DFT results

Crystal & Symmetry & Case & Method & Result \\
\hline
YWP$_{3}$ & #63 & - & SCAN+rVV10 & energy of formation -0.35 eV per atom \\
Si$_{9}$C$_{7}$ & #160 & at 1 GPa & r2SCAN+rVV10 & change in volume -0.885 % \\
MnNi$_{5}$Zn$_{6}$ & #71 & - & SevenNet-0 (machine-learned potential) & lowest optical phonon at the zone centre (negative if imaginary) 74.28 cm⁻¹ \\
Bi4As2Se3 & P-3m1 & -0.75% uniaxial strain along [1-100] & rev-vdW-DF2 & volume 28.1 Å³ per atom \\
Ba2CdSeO6 & Fm-3m & - & DFT-HSE06 & calculated band gap 1.77 eV \\
Al$_{5}$As$_{4}$Sb & #166 & - & DFT-PBEsol & energy of formation -0.19 eV per atom \\
W2VSe4Te2 & P3m1 & -1% biaxial strain in the (0001) plane & rVV10 & density of states within about 0.2 eV of the Fermi level 0.239 states/eV per atom; largest spin moment on one atom 0.816 μB; energy relative to the unstrained cell 2.160 meV/atom; mean in-plane stress, positive in tension -1.569 GPa \\
FrRb$_{2}$Ag$_{3}$Sb$_{2}$ & #166 & - & DFT-PBEsol & energy of formation -0.30 eV per atom \\